1. CuAlMo₂O₈ (C2/c): r2SCAN meta-GGA net spin moment 0.00 μB per atom
2. LaCoNiAs₂ (P4/nmm): r2SCAN meta-GGA net spin moment 0.00 μB per atom
3. Sc₂CuSi₃ (Fmmm): r2SCAN meta-GGA net spin moment 0.00 μB per atom
4. MnSnO₄ (Cmmm): r2SCAN+U net spin moment 0.00 μB per atom
5. Ca₂Zr₃O₈ (C2/m): r2SCAN meta-GGA net spin moment 0.00 μB per atom
6. TlSe-type In₀.₅Ga₀.₅Se: r2SCAN+rVV10 net spin moment 0.00 μB per atom
7. Mn₇GeN₂ (P4/mmm): r2SCAN meta-GGA net spin moment 0.26 μB per atom
8. KGeH2 (P1): r2SCAN meta-GGA net spin moment 0.00 μB per atom
9. LaB₂C (R-3m): r2SCAN meta-GGA net spin moment 0.00 μB per atom
10. ZrNb₃C₄ (R-3m): r2SCAN meta-GGA net spin moment 0.00 μB per atom
11. La₂In (P-6m2): r2SCAN meta-GGA net spin moment 0.00 μB per atom
12. NaAgAs (Imm2): r2SCAN meta-GGA net spin moment 0.00 μB per atom
13. Ni₂SbTe (P-6m2): DFT (PBEsol) net spin moment 0.00 μB per atom
14. Ti6O (P-31m): r2SCAN meta-GGA net spin moment 0.00 μB per atom
15. V₃Mn₄Al (Pmmm): r2SCAN meta-GGA net spin moment 0.51 μB per atom
16. Au₇ZnAl₂ (I4/mmm): r2SCAN meta-GGA net spin moment 0.00 μB per atom
17. Th₃Pt₄ (R-3): r2SCAN meta-GGA net spin moment 0.00 μB per atom
18. BaAg₃Al₂ (Cmcm): r2SCAN meta-GGA net spin moment 0.00 μB per atom
19. antiperovskite Sc₃InN (Pm-3m): r2SCAN meta-GGA net spin moment 0.00 μB per atom
20. KZnSb (P-6m2): r2SCAN meta-GGA net spin moment 0.00 μB per atom
21. Sr₂ZnS₃ (Pnma): r2SCAN+rVV10 net spin moment 0.00 μB per atom
22. dolomite-type BaTi(BO₃)₂: r2SCAN meta-GGA net spin moment 0.00 μB per atom
23. SbClOF₈ (Pna2₁): r2SCAN+rVV10 net spin moment 0.00 μB per atom
24. Mg₂Mn₃O₈ (P6₃mc): r2SCAN+U net spin moment 0.69 μB per atom